## Hf2ZrTiS8 (P2/m), -3% biaxial strain parallel to (001)
PBE+D3(BJ) results
a: 5.970 angstrom
unit-cell parameter b: 3.449 angstrom
unit-cell parameter c: 11.49 angstrom
calculated density: 5.283 g/cm3
average nearest-neighbor distance ⟨dNN⟩: 2.473 angstrom
shortest S–X distance (X in the first shell): 2.425 angstrom